Calculated properties

HSE06 run on SrPtGa3 (100) surface [#63], 12.6 Å thick film finished: work function φ = 3.85 eV
r2SCAN run on MnFe5Co2 (010) surface [#35], 3.9 Å thick film finished: calculated bandgap energy = 0.00 eV
r2SCAN+D3(BJ) run on Ga2BiSbO8 (100) surface [#65], 9.7 Å thick film (remark: doubtful: it includes the strain energy of another functional's geometry) finished: E_surf = 2.08 J/m^2
LDA run on SnGeSeTe [R3m], (010) surface, 8.3 Å film finished: calculated minimum direct band gap = 0.702 eV